compound; symmetry; case; functional; result; experiment
diamond cubic Si; -; -; SCC-DFTB (tight binding); "modulus of rigidity (Hill average) 61.96 GPa; modulus of elasticity (Hill average) 153.4 GPa; energy relative to the lonsdaleite phase -9.98 meV atom⁻¹; Poisson's ratio (Voigt–Reuss–Hill average) 0.238; empirical-model Hv 9.355 GPa"; shear modulus 67 GPa (diamond, 298 K, in the (111) plane), Young's modulus 170 GPa, Poisson's ratio 0.22 (polycrystal, polysilicon), Knoop hardness 1150 kgf/mm² (cubic, 298 K)
fcc Au; -; -; CHGNet 0.3.0 (machine-learned potential); "modulus of rigidity (Hill average) 7.72 GPa; modulus of elasticity (Hill average) 22.62 GPa; single-crystal elastic constant C11 115.3 GPa; single-crystal elastic constant C12 103.4 GPa; single-crystal elastic constant C44 9.18 GPa; Poisson's ratio (Voigt–Reuss–Hill average) 0.465"; shear modulus 27 GPa (polycrystal, pure, annealed), Young's modulus 74.5 GPa (fcc), C11 186 GPa (fcc, single crystal, 298 K), C12 157 GPa (fcc), C44 42 GPa (fcc, 298 K), Poisson's ratio 0.42 (fcc, as drawn)
ordered Si0.5Ge0.5; Pm, no. 6; -; PET-OMat-S (machine-learned potential); "modulus of rigidity (Hill average) 52.16 GPa; modulus of elasticity (Hill average) 126.2 GPa; Poisson's ratio (Voigt–Reuss–Hill average) 0.210; empirical-model Hv 7.877 GPa; vL (polycrystal) 6.107 km/s; transverse sound velocity vt of the polycrystalline aggregate 3.701 km/s"; -
Cd3SSeTe; P3m1, no. 156; -; MACE-MPA-0 (machine-learned potential); "modulus of rigidity (Hill average) 13.55 GPa; modulus of elasticity (Hill average) 36.47 GPa; single-crystal elastic constant C11 61.19 GPa; single-crystal elastic constant C12 28.99 GPa; single-crystal elastic constant C13 26.50 GPa; single-crystal elastic constant C33 69.23 GPa"; -
ordered Si0.5Sn0.5; P6_3mc, no. 186; -; MACE-MPA-0 (machine-learned potential); "modulus of rigidity (Hill average) 26.74 GPa; modulus of elasticity (Hill average) 70.71 GPa; single-crystal elastic constant C11 101.2 GPa; single-crystal elastic constant C12 52.46 GPa; single-crystal elastic constant C13 42.83 GPa; single-crystal elastic constant C33 117.7 GPa"; -
ordered Cs0.5Rb0.5Au; Fm-3m, no. 225; -; PET-OMAD-S (machine-learned potential); "modulus of rigidity (Hill average) 8.20 GPa; modulus of elasticity (Hill average) 20.98 GPa; single-crystal elastic constant C11 23.97 GPa; single-crystal elastic constant C12 11.85 GPa; single-crystal elastic constant C44 10.03 GPa; Poisson's ratio (Voigt–Reuss–Hill average) 0.280"; -
LiZnSbS4; I-4, no. 82; at 0.5 GPa; MACE-MPA-0+D3(BJ) (machine-learned potential); "modulus of rigidity (Hill average) 16.94 GPa; modulus of elasticity (Hill average) 44.07 GPa; single-crystal elastic constant C11 52.68 GPa; single-crystal elastic constant C12 19.80 GPa; single-crystal elastic constant C13 35.00 GPa; single-crystal elastic constant C33 52.38 GPa"; -
Zr3InN4; Pm-3m, no. 221; -; SevenNet-0 (machine-learned potential); "modulus of rigidity (Hill average) 87.87 GPa; modulus of elasticity (Hill average) 235.5 GPa; single-crystal elastic constant C11 437.1 GPa; single-crystal elastic constant C12 149.4 GPa; single-crystal elastic constant C44 62.45 GPa"; -